Simulation summary

r2SCAN meta-GGA run on low-density non-crystalline InGaZnO4 (mass density 5.24 g/cm³), Ga atom (bonded to 4 O; 3.73 Å from the defect) at an O vacancy (charge 0; the missing O was bonded to 2 In and 2 Zn; nearest metals In at 2.1 Å, In at 2.1 Å, Zn at 2.5 Å, Zn at 2.6 Å and Ga at 3.7 Å) (remark: such values missed their lab check; a learned potential made the glass; includes a lasting rearrangement of the glass) finished: quadrupole coupling C_Q of ⁷¹Ga = 6.6 MHz, field-gradient asymmetry η = 0.63
PBEsol Born charges run on amorphous SiO2 with 4.1 OH per nm², cell's unreacted O-H bonds (3, held in place) around the step O-H* + O-Hf(NEtMe)3* → (O)2Hf(NEtMe)2* + HNEtMe (earlier: Hf(NEtMe)4 binds at O-H and loses NEtMe as HNEtMe), 1.5 nm² cell (remark: not checked against measurements; one small patch, and a learned potential made the glass; rough, from few k-points) finished: summed infrared intensity of their stretches (before the step, field normal to the surface) = 57 km/mol